[DFT-r2SCAN] (303̄1)-oriented SnMn surface in P6/mmm: surface energy = 1.01 J/m2
[r²SCAN+rVV10] Th2Mg3Cd in P63/mmc, (20-21) surface: surface energy = 1.18 J/m2
[DFT-r2SCAN] (100)-oriented In₄Pd₂Sc surface in P4/mmm: surface energy = 0.96 J/m2
[r²SCAN+rVV10] (21̄1̄2)-oriented CdPb₂Br₆ surface in P3̄1m: surface energy = 0.20 J/m2
[r²SCAN+rVV10] (101̄0)-oriented Zr₆N surface in P3̄1m: surface energy = 1.88 J/m2
[DFT-r2SCAN] (213)-oriented ZnAg₂SiO₄ surface in I4̄: surface energy = 0.83 J/m2
[DFT-r2SCAN] Zn12HfGe5O24 in P1, (10-2) surface: surface energy = 1.12 J/m2
[r²SCAN+rVV10] Ni7PtSi8 in P-1, (010) surface, no spin: surface energy = 2.14 J/m2
[DFT-r2SCAN] (011)-oriented ZnTbCsSe₃ surface in Cmcm: surface energy = 0.39 J/m2
[DFT-PBEsol] (100)-oriented MgCaSi surface in Pnma: surface energy = 0.93 J/m2
[DFT-r2SCAN] (110)-oriented Ti₃O₅ surface in C2/m: surface energy = 1.02 J/m2
[DFT-r2SCAN] (101)-oriented GaInTe surface in P2₁/m: surface energy = 0.30 J/m2
[r²SCAN+rVV10] (001)-oriented ZnCd₃Se₄ surface in I4̄2m: surface energy = 0.62 J/m2
[r²SCAN+rVV10] (101̄1)-oriented Al₃PtNb₂ surface in P6₃/mmc: surface energy = 2.57 J/m2
[DFT-r2SCAN] CeCuAsH in P4/nmm, (112) surface: surface energy = 0.97 J/m2
[DFT-r2SCAN] (101̄)-oriented Ga₃InO₆ surface in Cm (remark: may be polar): surface energy = 0.89 J/m2